Simulation summary

## Cd4AsSe2I (I-42m), Te replacing Se (Te_Se), 1-in-8 replacement
DFT-PBEsol results
substitution energy: 0.36 eV

## Cs2KNiF6 (Fm-3m)
WC results
net magnetic moment: 0.10 μB per atom

## Ag2MnAlS4 (I-4), neutral Ag vacancy (site 2 of 2), 32-atom cell
HSE03 results
net spin moment of the cell: 15 μB
largest spin moment on one atom: 4.147 μB

## CdZn5S5Se (R3), neutral interstitial Cu (Cu_i), supercell of 24 atoms
Hartree-Fock results
remark: doubtful
net spin moment of the cell: 1 μB